{"compound": "CH3-functionalized α-cristobalite SiO2(101) with 4.9 Si–CH3 sites/nm²", "system": "surface C atom (bonded to 3 H, and to Cl of the adsorbate; 1.5 Å above the adsorbate-free surface's top heavy atom) beside reacted Cl2 (split into CH3Cl (with CH3 from the slab, with no bond to the surface) and Cl (on Si)), 0.61 nm⁻² coverage", "method": "r2SCAN ΔSCF on r2SCAN+rVV10 geometries", "remark": "its lab check passed, but had no case like this; other products may be lower", "carbon 1s ionisation energy referred to the adsorbate-free surface's vacuum level after calibration against a single measured line [eV]": 291.21}